DFT results

Formula  System  Method  Remark  Result
aqueous conversion of [Zr(P2O7)(H2O)6] (square antiprismatic, singlet, ligand bound by 2 phosphoryl O) to [Zr(HP2O7)(OH)(H2O)3] (pentagonal bipyramidal, singlet, ligand bound by 3 phosphoryl O, protonated at phosphoryl O)  balanced by liquid water; ligand, in any protonation state: pyrophosphate  ωB97M-V/SMD//B3LYP-D4 with no outer waters  not checked against measurements  standard ΔG at 25 °C -20.0 kJ mol⁻¹
Rh(C2H4)(acac) adsorbed on Rh(100)  acac: acetylacetonate  optB88-vdW//rev-vdW-DF2  the same calculation in rev-vdW-DF2 missed its lab check  ΔEf [Rh(s), CH4(g), H2O(g), H2(g) reference] 5.03 eV
a-InGaZnO4 (low density, 4.75 g/cc)  Zn atom (bonded to 4 O; 3.77 Å from the defect) at an O vacancy holding one H (charge -1; as H on metal; the missing O was bonded to 3 In; nearest metals In at 1.7 Å, In at 1.7 Å, In at 2.2 Å, Zn at 3.1 Å and Zn at 3.3 Å)  DFT-r2SCAN  not checked against measurements; a learned potential made the glass; it may ionize in a larger cell; metals trap two of the electrons, and in HSE06 such forms are almost never as stable as charge +1; without the cell's charged background, about 0.2 eV higher per unit of positive charge; with the core hole its sign may differ  ΔEB(Zn 1s, initial state) with respect to the pristine-film Zn average 0.24 eV; Zn 1s binding energy shift without final-state effects, relative to the same atom in the absence of the defect 0.11 eV
reaction HI* → H* + I* on Si-terminated tetragonal WSi2(112) precovered with 6.4 I per nm²  1.24 nm² cell  RPBE//rev-vdW-DF2  the surface itself rearranges  activation energy from the adsorbed reactant 1.26 eV; Ea of the reverse step, with the products adsorbed apart as the reference 1.48 eV; energy of the activated complex relative to the reactant in the gas phase 1.32 eV; ETS(covered) − ETS(clean), both relative to the gas phase 1.21 eV